Q: What does HSE give for Ga2LaYO6 (space group R32) (remark: doubtful: it includes the strain energy of another functional's geometry)?
A: The ΔE<sub>mix</sub> vs. R-3c GaLaO<sub>3</sub> and R-3c GaYO<sub>3</sub> is 11.20 meV per atom.